DFT results

When an O atom (bonded to 3 In at 2.05 to 2.13 Å) in amorphous In-Ga-O with In:Ga = 3:1 (defect-free, quenched sample 8) is calculated with LAK on r²SCAN geometries (remark: such values missed their lab check; a learned potential made the glass), the quadrupole coupling C_Q of ¹⁷O is 4.95 MHz. We ran PBEsol ΔSCF on r²SCAN+rVV10 geometries on an F atom (bonded to 3 La of the surface) of reacted F2 (split into 2 × F (on La)) on bare hexagonal La2O3(0001) (coverage 0.83 per nm²) (remark: not checked against measurements; other products may be lower; a little less sure, as it converged slowly) and found that its core-level F 1s binding-energy shift (relative to F bonded to F in gaseous F2) is -8.66 eV. We ran r2SCAN on an excess Rh atom in non-crystalline Al3O3N (charge +2, Fermi level at mid-gap, mean over cells' lowest sites) (remark: not checked against measurements; a learned potential made the glass) and found that its solution energy (against bulk Rh) is 3.74 eV and its solution energy (against a free Rh atom) is -1.67 eV. When Ga incorporated on the Si sublattice next to S incorporated on the C sublattice (Ga_Si–S_C) in 4H-SiC (4H polytype, charge 0, spin 1/2, on the hexagonal site of C and the hexagonal site of Si, about C1 symmetry, nucleus: Si with 4 C at 1.87 to 1.89 Å, 3.1 Å from the atom with the most spin) is calculated with DD-PBE0 on HSE06 geometries (remark: may not be the lowest state of this charge; the cell is far too small for this state; sensitive to the k-mesh; rough, as it's sensitive to the k-mesh; the isotropic part lacks core polarization), the isotropic ²⁹Si hyperfine coupling a is -34.4 MHz and the axial ²⁹Si hyperfine coupling b (A∥ = a + 2b) is -1.18 MHz. We ran r2SCAN on He trapped at a vacancy of Ru in Ru2Al3 (I4/mmm) (He next to 9 Al and 5 Ru, including the vacancy's formation, He taken from He gas, removed Ru referred to the pure element) (remark: not checked against measurements) and found that its solution energy (without zero-point energy) is 4.22 eV and its solution energy (with zero-point energy) is 4.30 eV. When the reaction Si-O-H* + SiCl4 → Si-O-SiCl3* + HCl (next cycle's ligand exchange; following O-H* + SiCl4 → O-SiCl3* + HCl and then O-SiCl3* + H2O → O-SiCl2(OH)* + HCl and then O-SiCl2(OH)* + H2O → O-SiCl(OH)2* + HCl and then O-SiCl(OH)2* + H2O → O-Si(OH)3* + HCl; the grafted Si is bonded to one O of the surface) on (101) face of α-cristobalite (SiO2) bearing 4.9 single silanols (≡Si–OH) per square nanometre (1.63 nm² cell) is calculated with transition-state theory on r²SCAN+rVV10 (remark: this method missed its lab check on barriers; a higher saddle may lie on the way), the log10 of the rate constant of crossing the barrier in s⁻¹ (from the adsorbed state, 300 °C) is 5.1 and the log10 of the rate constant of crossing the barrier in s⁻¹ (from the adsorbed state, 400 °C) is 6.1. We ran LAK on r²SCAN geometries on an O atom (bonded to 3 In and 1 Zn; 3.40 Å from the defect) at an O vacancy holding one H (charge -1; as H on metal; the missing O was bonded to 2 In and 1 Ga; nearest metals In at 1.8 Å, In at 1.8 Å, Ga at 2.1 Å, In at 3.1 Å and Ga at 3.2 Å) in amorphous oxide with a metal composition of In:Ga:Zn = 4:2:3 (remark: such values missed their lab check; a learned potential made the glass; it may ionize in a larger cell; metals trap two of the electrons, and in HSE06 such forms are almost never as stable as charge +1) and found that its quadrupole coupling C_Q of ¹⁷O is 2.42 MHz. We ran r²SCAN-D4/SMD//B3LYP-D4 on Ge(GeH3)2(OH)-GeH3 as a germanium cluster model, Ge-Ge bond oxidized by H2O2(aq) with HCl(aq) (3 further explicit waters, etchant at 1 mol/L, its parts already together, one-step oxidation) (remark: this method missed its lab check; another saddle is lower in this method; ωB97M-V's barriers for Ge and SiGe are far above those from measured etch rates) and found that its Gibbs energy barrier at 25 °C (largest rise from the reactants or any minimum reached first) is 115.8 kJ/mol and its log10 of the Eyring rate per bond in s⁻¹ (25 °C, 1 mol/L of preassociated etchant) is -7.5. When Ca incorporated on the Al sublattice next to a vacancy on the N sublattice (Ca_Al–V_N) in wurtzite AlN (P63mc) (charge +2, atom: Al with 4 N at 1.83 to 2.12 Å and 3 Al at 2.60 to 2.61 Å, 2.7 Å from the defect) is calculated with r²SCAN ΔSCF (remark: such values missed their lab check, which had only other elements), the core-level Al 2p binding-energy shift (relative to the perfect crystal) is 1.37 eV, the initial-state part of the Al 2p shift (relative to the perfect crystal) is 1.39 eV and the final-state (screening) part of the Al 2p shift (relative to the perfect crystal) is -0.02 eV. When the ligand transfer Cl* + HCOOH → HCOO* + HCl, which hands HCOO to a top Hf atom (originally bonded to 4 O and 3 Cl) on chlorinated monoclinic HfO2(-111), with 9.2 Cl per nm² (1.31 nm² cell) is calculated with ωB97M-V//r²SCAN+rVV10 (remark: r2SCAN+rVV10 missed its lab check on barriers; a far lower form of the product probably exists; a lower path may exist; includes the strain of a crowded layer), the reverse barrier (from the adsorbed products) is 0.28 eV. We ran r²SCAN+rVV10 on one Cu adatom on strained Al(111) (ε_xx = ε_yy = +1.5%) (remark: not checked against measurements) and found that its hopping diffusion barrier in the easiest direction is 0.031 eV and its barrier for exchange with a surface atom is 0.473 eV. We ran r2SCAN on Ta at the Cu(111)/α-Al2O3(0001) coincidence interface with Al-terminated α-Al2O3 (most stable site, one solute atom per 0.72 nm², matched at 13:4 surface cells, rotated by 13.9°, Al2O3 strained by -4.2% and -4.2%) (remark: an idealized interface, with no sites tried inside the Al2O3) and found that its shortest Ta-O distance from the solute is 2.06 Å, its shortest Ta-Cu distance from the solute is 2.37 Å, its shortest Ta-Al distance from the solute is 2.80 Å, its Bader charge of the Ta solute is 1.72 e, its Hirshfeld magnetic moment of the Ta solute is 0.23 μB and its Voronoi volume of the Ta solute is 12.3 Å³.